{"compound": "ordered Zn₂SnSe₀.₅Te₂.₅", "space_group": "P3m1", "method": "MACE-MPA-0 (machine-learned potential)", "heat of formation [eV per atom]": -0.3}
{"compound": "C₁₂O₁₂Ru₄S₄", "space_group": "I4̄3m", "system": "external pressure of 4.5 GPa", "method": "r2SCAN+rVV10", "effective mass of electrons [m0]": 2.32}
{"compound": "hcp aluminum", "method": "r2SCAN", "a-axis lattice constant [Å]": 2.821, "lattice parameter c [Å]": 4.631, "mass density [g/cm^3]": 2.808, "average nearest-neighbour interatomic distance [Å]": 2.821, "smallest first-neighbour distance of aluminum [Å]": 2.821, "longest Al bond length in the first coordination shell [Å]": 2.831, "measured": "Al (Fm-3m): density 2.698 g/cm³ (at STP)"}
{"compound": "L12 Ni3Sn", "space_group": "Pm-3m", "system": "+1% biaxial strain in the (001) plane, other dimensions held", "method": "SevenNet-l3i5 (machine-learned potential)", "strain energy E_s [meV/atom]": 2.727, "mean in-plane normal stress in the tension-positive convention [GPa]": 3.279}